Calculated properties

When filled skutterudite Pt₄CeGe₁₂ is calculated with r2SCAN meta-GGA, the field gradient Vzz (Ge) is 5.72 ×10²¹ V/m², the field gradient's asymmetry (Ge) is 0.11, the quadrupole coupling size (Ge) is 27.1 MHz and the highest NQR line (Ge) is 4.52 MHz.

When monoclinic CsWP₂O₈ (space group C2/m) is calculated with r2SCAN+U, the volume is 16 Å³/atom.

When triclinic La₂MnFeO₆ (lanthanum manganese iron oxide) (space group P1̄) is calculated with r2SCAN+U, the energy above hull is 44 meV/atom and the density is 6.74 g/cm³.

When orthorhombic MnIn₂PuO₈ (manganese indium plutonium oxide) (space group Cmmm) is calculated with r2SCAN meta-GGA, the formation energy is -2.1 eV/atom.

When KNbOI4 (space group C2) is calculated with r2SCAN+rVV10, the nearest neighbours (Nb–O) is 1.76 Å, the nearest neighbours (Nb–I) is 2.78 Å and the nearest neighbours (K–I) is 3.52 Å.

We ran r2SCAN + SOC on cubic Cs₂SrPbF₆ (cesium strontium lead fluoride) (space group Fm3̄m) and found that its valence spin splitting is 0.00 meV, its valence spin splitting coefficient α is 0.00 eV Å, its conduction spin splitting is 0.00 meV and its conduction spin splitting coefficient α is 0.00 eV Å.

We ran r2SCAN+rVV10 on monoclinic Bi₃SbSe₆ (space group P2₁/m) and found that its bulk modulus is 31 GPa.

We ran r2SCAN+U on monoclinic BaYbCo₄O₇ (barium ytterbium cobalt oxide) (space group Cc) and found that its electrons per atom (filled shells, Ba 5p) is 5.9, its band centre from the valence band top (filled shells, Ba 5p) is -12.05 eV, its electrons per atom (filled shells, Yb 5d) is 1.2, its band centre from the valence band top (filled shells, Yb 5d) is -3.79 eV, its electrons per atom (filled shells, Yb 4f) is 13.1 and its band centre from the valence band top (filled shells, Yb 4f) is -1.59 eV.

When tetragonal Sc₂AlSnC (scandium aluminum tin carbide) (space group P4/mmm) is calculated with r2SCAN meta-GGA, the bulk modulus is 110 GPa.

We ran r2SCAN meta-GGA on tetragonal Pd-Ga-Bi compound Pd₁₅GaBi₄ (space group P4/mmm) and found that its electrons per atom (filled shells, Pd 4d) is 9.3, its band centre from the Fermi level (filled shells, Pd 4d) is -2.95 eV, its electrons per atom (filled shells, Ga 4s) is 1.3, its band centre from the Fermi level (filled shells, Ga 4s) is -6.65 eV, its electrons per atom (filled shells, Ga 4p) is 1.9 and its band centre from the Fermi level (filled shells, Ga 4p) is -4.12 eV.

We ran r2SCAN meta-GGA on monoclinic Na₄CdH₆ (sodium cadmium hydride) (space group Cc) and found that its volume is 16 Å³/atom.

We ran r2SCAN meta-GGA on tetragonal Ba₅Ge₂Si (space group I4/mcm) and found that its states at the Fermi level per eV per atom of its element (Ba 5d) is 0.31, its states at the Fermi level per eV per atom of its element (Ge 4s) is 0.024, its states at the Fermi level per eV per atom of its element (Ge 4p) is 0.26 and its states at the Fermi level per eV per atom of its element (Si 3p) is 0.11.

When orthorhombic Ca-Rh-Pd compound Ca₆Rh₂Pd (space group Immm) is calculated with r2SCAN meta-GGA, the volume is 27 Å³/atom.

When ThPuO4 (space group R-3m) is calculated with r2SCAN meta-GGA, the formation energy is -3.9 eV/atom.

When C3H2AgN3O2 (space group P21/c) is calculated with r2SCAN + SOC, the valence spin splitting is 0.00 meV, the valence spin splitting coefficient α is 0.00 eV Å, the conduction spin splitting is 0.00 meV and the conduction spin splitting coefficient α is 0.00 eV Å.

When Na3AlCr2S6 (space group C2/m) is calculated with r2SCAN meta-GGA, the magnetisation is 0.33 T.